HSE06@PBE run on Rb4SiO4 (P-1), -1% uniaxial strain along [100] finished: calculated band gap = 4.3 eV
DFT (PBEsol) run on wadsleyite-type zinc silicate, -3% biaxial strain parallel to (001) finished: calculated band gap = 2.3 eV; vs measured: unstrained Zn2SiO4 (willemite, R-3): band gap 5.4 eV
HSE06+D3(BJ) run on cubic phosphorus (P) (Pa-3), 4.5 GPa finished: calculated band gap = 0.0 eV; vs measured: P (A17, Cmce) at ambient pressure: band gap 0.3 eV
r2SCAN+rVV10 run on 3R-tantalum disulfide, +1% biaxial strain parallel to (0001) finished: calculated band gap = 0.0 eV
HSE06+D3(BJ) run on trigonal Hf1 Pt1 S6 Sn1 (P3m1) finished: calculated band gap = 1.5 eV
HSE06+D3 run on orthorhombic C6H18AlCl3N2 (Pnma), [100] axis strained uniaxially by +2% finished: calculated band gap = 7.3 eV
hybrid DFT (HSE06) run on rhombohedral O1 Zr3 (R-3c), +3% biaxial strain parallel to (11-20) finished: calculated band gap = 0.0 eV
DFT (PBEsol) run on rhombohedral Ba3 O9 W2 (R-3m), 3 GPa finished: calculated band gap = 2.8 eV
vdW-DF-C09 run on Hg2Cd2S3Te (Cm) finished: calculated band gap = 0.0 eV
MN12-SX run on Y4Ag4Se3STe4 (Pm), +1.8% shear strain between [001] and [010] finished: calculated band gap = 2.3 eV
DFT (r2SCAN) run on monoclinic Mo1 Ru5 Ta1 W1 (Cm) finished: calculated band gap = 0.0 eV
hybrid DFT (HSE06) run on monoclinic Ag1 Cu1 Ge1 S3 (Cm), -1.5% biaxial strain parallel to (001) finished: calculated band gap = 0.7 eV
evGW@r2SCAN run on rhombohedral Ag3 F7 Ge1 (R3m), [11-20] axis strained uniaxially by -1.5% finished: calculated band gap = 4.3 eV
hybrid DFT (HSE06) run on monoclinic carbon dioxide (CO2) (P21/c) finished: calculated band gap = 9.5 eV
DFT (PBEsol) run on rhombohedral Fe1 K2 O6 Ru1 (R3m) finished: calculated band gap = 0.0 eV
HSE03 run on hexagonal Al1 In1 O7 Zn4 (P63/mmc) finished: calculated band gap = 2.7 eV